According to RPBE on r2SCAN geometries, dissolved K in TaN (space group P-6m2) (rich limits set by the pure elements or spontaneous vacancies, ignoring other compounds) (remark: the same calculation in r2SCAN missed its lab check; a structure wasn't relaxed in its final electronic state; this route is in doubt) has an equilibrium activation energy of diffusion by Ta vacancies, from its most stable site (Ta-rich) of 5.75 eV and an equilibrium activation energy of diffusion by Ta vacancies, from its most stable site (N-rich) of 3.86 eV.
At the DFT-r2SCAN level, an O atom (bonded to 3 Ga; 3.61 Å from the defect) at an O vacancy (charge 0; the missing O was bonded to 1 In and 2 Ga; nearest metals In at 1.8 Å, Ga at 1.8 Å, Ga at 3.0 Å, Ga at 3.1 Å and Ga at 3.5 Å) in amorphous InGaO_x (In/Ga = 1/5) (remark: such values missed their lab check; a learned potential made the glass) shows a quadrupole coupling C_Q of ¹⁷O of 5.49 MHz and a field-gradient asymmetry η of 0.50.
At the DFT-r2SCAN level, a Ga atom (bonded to 4 O; 3.69 Å from the defect) at an O vacancy with one H 3.8 Å away (charge -1; as H on metal; the missing O was bonded to 3 Ga; the metals nearest to the vacant site are Ga at 1.4 Å, In at 2.1 Å, Zn at 2.4 Å, Ga at 3.3 Å and Ga at 3.4 Å) in amorphous In-Ga-Zn oxide (In:Ga:Zn = 1:3:2) (remark: such values missed their lab check; a learned potential made the glass; metals trap two of the electrons, and in HSE06 such forms are almost never as stable as charge +1; the sign means little, as η is near 1) shows a quadrupole coupling C_Q of ⁷¹Ga of -9.8 MHz and a field-gradient asymmetry η of 0.92.
According to r2SCAN on HSE06 geometries, the Y–vacancy complex (Y_{Al}–V_{N}) in 2H-AlN (charge 0, spin 1/2, about Cs symmetry, nucleus: N with 4 Al at 1.92 to 1.93 Å and 1 Y at 2.85 Å, 2.85 Å from the atom with the most spin) has a quadrupole coupling eQVzz/h of ¹⁴N of 0.34 MHz and a net spin on the atom (in its Voronoi cell) of 0.055 electrons.
According to r2SCAN + a Boltzmann size-effect model, LaCu2Si2 (space group I4/mmm) ((001) top surface, current along [100], single crystal with fully diffuse surfaces) (remark: not checked against measurements; its bulk resistivity comes from a calculation that missed its lab check) has a thin-film resistivity at 295 K (5 nm thick) of 23.1 μΩ cm, a thin-film resistivity at 295 K (10 nm thick) of 18.6 μΩ cm and a thin-film resistivity at 295 K (20 nm thick) of 16.0 μΩ cm.
According to rev-vdW-DF2//r2SCAN+rVV10, the reaction HCl(g) → HCl(surface, split or whole) on H-terminated Si(110) (one H per top Si atom) with 3.2 HCl per nm² adsorbed (1.25 nm² cell) (remark: r2SCAN+rVV10 missed its lab check on metals; a rebuilt layer, which a real surface needn't reach) has a mean reaction energy (from 2.4 per nm² up to this coverage) of -0.61 eV.
According to RPBE, a Ge3≡Ge• dangling bond near the Al2O3/Ge(001) interface (0.7 Å into the Ge from interface 1, the upper (001) face of Ge against Al2O3, total charge 0, reaction: Ge-H + H′2 → Ge-H′ + HH′) (remark: one path at one site in one model; an end point may not be fully relaxed; more than one step, with one saddle converged; the path dips below its start; HSE06 and r2SCAN have different tops; not checked against measurements) has a forward barrier of 0.81 eV.
According to DFT-PBEsol, the band of the O-H stretch of OH bonded to Si (one mode per cell) at the reacting site before the step O-MoOCl3* + H → O-MoOCl2* + HCl (earlier: MoOCl4 binds at O-H and loses Cl as HCl) on low-cristobalite SiO2(101) (single-silanol coverage: 4.9 nm⁻²) (1.6 nm² cell) (remark: not checked against measurements) has an infrared intensity (per cell, field normal to the surface) of 9.1 km/mol.
According to r2SCAN+rVV10, Al:ZrO2 in the antipolar Pbca phase, 12.5 cation% Al, with compensating V_O on 3.12% of O sites (clamped to the polar phase's (001) plane at +2% biaxial strain, in its own lowest orientation, one quasi-random Zr28Al4O62 cell) has an effective coordination number of Al of 5.0, a mean bond length of Al of 1.914 Å, an effective coordination number of Zr of 6.5, a mean bond length of Zr of 2.152 Å, an effective coordination number of O of 3.2 and a mean bond length of O of 2.112 Å.
According to RPBE ΔSCF on r2SCAN+rVV10 geometries, a C atom (bonded to 3 H and Pt, and to Ru of the surface) of intact adsorbed Pt(MeCp)Me3 on clean RuAl(110) slab (coverage 1.00 per nm²) (remark: not checked against measurements; partly dissociated, with a bond stretched by over 18%; at best metastable, as a reacted form is lower) has a core-level C 1s binding-energy shift (relative to C bonded to 3 H and Pt in gaseous Pt(MeCp)Me3, after adding the adsorbate-free surface's work function) of -0.98 eV.
At the HSE06 on r2SCAN+rVV10 geometries level, a bilayer of PtSSe (S-Pt-Se from the bottom) on HfS2 in AbC BcA stacking (sites lettered from the bottom, anions in capitals, strained to a common lattice) (remark: not checked against measurements) shows a calculated band gap of 1.78 eV.
At the ωB97X-D3(BJ) level, the silyl-transfer reaction SiH3N(CH3)2 + Si2Cl6 → CH3N(CH3)SiH2SiCl3 + SiHCl3 in the gas phase shows a Si-Si distance (new bond in the first product) of 2.33 Å, a Si-Si Mayer bond order (new bond in the first product) of 0.90, a Hirshfeld charge on the Si at the reaction site in the first product of 0.28 e, a Si-H distance (new bond in the second product) of 1.47 Å, a Si-H Mayer bond order (new bond in the second product) of 0.94 and a Hirshfeld charge on the Si in the second product of 0.35 e.
At the r2SCAN+rVV10 level, a free-standing (011) film of 10 cation layers cut from polar orthorhombic (Pca21) ZrO2 (polar axis c, bare) (remark: not checked against measurements; includes the effect of the field from its faces' net charge; it may have no barrier to the lower form; only metastable) shows an excess stress per face along the cell's 5.27 Å edge (positive if tensile) of -2.05 N/m, an excess stress per face perpendicular to the cell's 5.27 Å edge (positive if tensile) of 2.47 N/m and a magnitude of the shear excess stress per face along the cell's 5.27 Å edge of 1.51 N/m.
At the DFT-r2SCAN level, a Ga atom (with a share of the trapped electrons; neighbours O at 1.92, 1.94 and 2.01 Å; nearest metal Zn at 2.49 Å; 1.58 Å from the defect) at an O vacancy (charge 0; the missing O was bonded to 2 In, 1 Ga and 1 Zn; nearest metals Zn at 1.5 Å, Ga at 1.6 Å, In at 2.7 Å, In at 2.7 Å and Zn at 3.2 Å) in non-crystalline In–Ga–Zn oxide with [In]:[Ga]:[Zn] = 2:1:2 (remark: such values missed their lab check; a learned potential made the glass) shows a quadrupole coupling C_Q of ⁷¹Ga of -14.8 MHz and a field-gradient asymmetry η of 0.60.
According to HSE06 ΔSCF on r2SCAN geometries, Ga on Si's site next to interstitial F in 4H-SiC (space group P63mc) (4H polytype, charge 0, on the Si site with 4 C at 1.89 to 1.90 Å, atom: Ga with 1 F at 1.83 Å, 3 C at 1.91 to 1.96 Å and 1 Si at 2.64 Å, part of the defect) (remark: such values missed their lab check, which had only other elements) has a core-level Ga 2p binding-energy shift (relative to Ga on Si's site at charge -1) of 1.18 eV.
According to harmonic transition-state theory on r2SCAN+rVV10//rev-vdW-DF2, the reaction Ru(CH2CHCH2)2(cod)* → Ru(CH2CHCH2)(CH2CCH2)(cod)* + H* on Ru(0001) precovered with 1.9 CH2CHCH2 per nm² (1.59 nm² cell, cod: 1,5-cyclooctadiene) (remark: the same calculation in rev-vdW-DF2 missed its lab check on clean surfaces' barriers; may be too fast, as any rise to the separated fragments isn't counted) has a log10 of the forward rate constant in s⁻¹ (200 °C) of 7.3, a log10 of the forward rate constant in s⁻¹ (300 °C) of 8.4 and a log10 of the forward rate constant in s⁻¹ (400 °C) of 9.2.
According to RPBE//rev-vdW-DF2, MoO2Br2* dissociation into MoO2Br* and Br* on the Si-terminated (112) surface of tetragonal MoSi2 with 5.6 preadsorbed I atoms per nm² (1.24 nm² cell) (remark: the surface itself rearranges; the layer rearranges into a higher form than its reference, and a lower one may exist; the search may have missed a lower arrangement of the layer) has an energy of the transition state relative to the gas-phase reactant of 1.68 eV and an energy of the transition state less that on the clean surface, both relative to the gas of 3.00 eV.
According to harmonic transition-state theory on RPBE//rev-vdW-DF2, the reaction Al(CH3)3* → Al(CH3)2* + CH3* on Al-terminated γ-TiAl(110) precovered with 17.5 F per nm² (1.37 nm² cell) (remark: the layer has a lower arrangement that the search missed; the barrier may be too high, as the path starts above the reactants' lowest state; the surface itself rearranges; the search may have missed a lower arrangement of the layer; may include a further rebuilding of the surface; any barrier to entering the layer is left out) has a log10 of the reaction probability per collision from the gas (300 °C, if the layer doesn't block it) of -11.8.
According to ωB97M-V/SMD//B3LYP-D4, the third transition state in the aqueous cleavage of the Si-O bond of Si(NH2)(OH)2-OSiH3 (a cluster model of silicon oxynitride) by HO2⁻ (keeping its O-O bond) (3 further explicit waters, etchant at 1 mol/L, associative path; at this point: Si-O forms) has a Si-O Wiberg bond order (bond to the leaving group) of 0.62, an intrinsic atomic orbital charge on the central Si of 1.82 e, an intrinsic atomic orbital charge on the leaving O of -1.04 e and a Si-O Wiberg bond order (forming bond) of 0.13.
At the r2SCAN with HSE06 band edges level, a Pd-for-Ta substitution (Pd_{Ta}) in ferroelectric LiTaO3 (space group R3c) (remark: less sure for a partly filled d or f shell; a charge may not be stable; an unsure finite-size correction; the host's gap is unsure) shows a transition level above valence band (-4/-5) of 5.25 eV and a transition level below conduction band (-4/-5) of 0.19 eV.
At the DFT-r2SCAN level, amorphous Si2N2O with one added Sn atom (charge +2, mean over cells' lowest sites) (remark: a learned potential made the glass; the guest binds to a flaw of the glass in some cells) shows a Bader charge of Sn of 1.40 e and a net spin moment of 0.0 μB.
According to HSE06 on r2SCAN+rVV10 geometries, wurtzite Al0.75Sc0.25N doped with O (6.25% of anion sites), charge-compensated by cation vacancies (2.08% of cation sites) ((0001) film at -1% biaxial strain, one quasi-random Al35Sc12N45O3 cell, lowest unconstrained path found for polarization reversal in 48 formula units) has a calculated band gap (at the transition state) of 4.59 eV.
According to DFT-r2SCAN, the (210) face of TiC (space group Fm-3m) (15.5 Å slab, relaxed in the 1×1 cell, cut between atomic planes 0.97 Å apart, with Ti and C outermost on both sides) (remark: may depend on the slab's thickness) has a work function of 4.12 eV. In experiments on TiC (Fm-3m), the work function is 3.5 eV.
According to LC-ωPBE-D3(BJ)/SMD//B3LYP-D4, the reaction SiH(SiH3)2-SiH3 + HF (Si-Si cleavage, aqueous, Si cluster model) (2 further explicit waters, etchant at 1 mol/L, an alternative to the lowest path found, associative path) (remark: this method missed its lab check) has a Gibbs energy barrier at 25 °C (largest rise from the reactants or any minimum reached first) of 150.6 kJ/mol.
According to DFT-HSE06, N on O's site in HfO2 (space group Pca21) (on the O site with 3 Hf neighbours at a mean 2.10 Å, net spin 1 μB at charge 0 and 0 μB at charge -1, in a metastable form at charge -1) (remark: such values missed their lab check) has a relaxation energy (charge 0, from the geometry of charge -1) of 1.20 eV, a Huang Rhys factor (charge 0, from the geometry of charge -1) of 35, an effective phonon energy (charge 0, along the 0/-1 configuration coordinate) of 29 meV, a relaxation energy (charge -1, from the geometry of charge 0) of 1.22 eV, a Huang Rhys factor (charge -1, from the geometry of charge 0) of 34 and an effective phonon energy (charge -1, along the 0/-1 configuration coordinate) of 31 meV.
According to DFT-HSE06, a vanadium-for-Si substitution in Si2N2O (space group Cmc2_1) (net spin 0 μB at charge +1 and 1 μB at charge 0) has a transition level above valence band (+1/0) of 1.61 eV and a transition level below conduction band (+1/0) of 4.98 eV.
According to LAK ΔSCF on r2SCAN geometries, a hydroxyl's O at interstitial H (charge -1; with two electrons trapped on metals) in amorphous InZnO_x (In/Zn = 1/2) (remark: a learned potential made the glass; without the cell's charged background, about 0.2 eV higher per unit of positive charge; most sites may ionize in a larger cell; most sites include a lasting rearrangement of the glass; most sites are probably less stable than at charge +1) has a core-level O 1s binding-energy shift (relative to its element's mean in the defect-free film, mean over the 3 sites where it's bonded to 2 Zn) of 1.00 eV and a core-level O 1s binding-energy shift (relative to its element's mean in the defect-free film, mean over the 7 sites where it's bonded to 3 Zn) of 1.77 eV.
According to transition-state theory with Eckart tunneling on PBE0-D3(BJ)//ωB97X-D3(BJ), the gas-phase protolysis Mo(N(CH3)2)4 + CH3CH(CH3)OH → Mo(CH3CH(CH3)O)(N(CH3)2)3 + HN(CH3)2 (remark: the same calculation in ωB97M-V missed its lab check on rates) has a log10 of the rate constant in cm³ molecule⁻¹ s⁻¹ (100 °C, high-pressure limit) of -17.9, a log10 of the rate constant in cm³ molecule⁻¹ s⁻¹ (200 °C, high-pressure limit) of -17.5, a log10 of the rate constant in cm³ molecule⁻¹ s⁻¹ (300 °C, high-pressure limit) of -17.2 and a log10 of the rate constant in cm³ molecule⁻¹ s⁻¹ (400 °C, high-pressure limit) of -16.9.
At the DD-RSH-CAM level, an O interstitial defect (O_{i}) in YAl3N4 (space group Cm) (an ordered alloy) (remark: a lower state may be missing; a further charge may be stable; this method missed its lab check) shows a highest stable charge of 2 e.
At the HSE06 on r2SCAN geometries level, an O vacancy holding one H (charge 0; as H on metal; the missing O was bonded to 1 In, 1 Ga and 1 Zn; nearest metals Ga at 1.9 Å, Zn at 1.9 Å, In at 2.5 Å, Ga at 2.6 Å and In at 2.9 Å) in amorphous InGaZnO4 (remark: not checked against measurements; a learned potential made the glass; it may ionize in a larger cell; this form is never the stable one in HSE06) shows a standard deviation of the whole ESR pattern from In, Ga and H hyperfine splittings of 84.4 mT, a standard deviation of the whole ESR pattern from In, Ga and H hyperfine splittings (without the nucleus that adds most) of 18.1 mT and a participation ratio of the spin (as a share of a cell of about 170 atoms) of 0.034.
According to r2SCAN with a full core hole, an O atom (neighbours Ga at 1.83 Å (which has 4 O), Zn at 2.05 Å (4 O), In at 2.10 Å (6 O), Ga at 2.25 Å (5 O)) in non-crystalline In–Ga–Zn oxide with [In]:[Ga]:[Zn] = 2:1:1 (defect-free, quenched sample 6, 1 eV broadening, energy scale calibrated to ZnO's measured peak) (remark: not checked against measurements; a learned potential made the glass) has a peak cross-section of the O K-edge absorption (1st of 2 peaks) of 1.06 Mb and a peak cross-section of the O K-edge absorption (2nd of 2 peaks) of 0.99 Mb.
At the optB86b-vdW on r2SCAN geometries level, Fe hopping between interstitial positions in TaSi2 (space group P6_222) (remark: not checked against measurements) shows a migration barrier (along [001]) of 2.62 eV, a migration barrier (in all three dimensions) of 2.74 eV and a solution energy at the highest saddle (against bulk Fe) of 4.01 eV.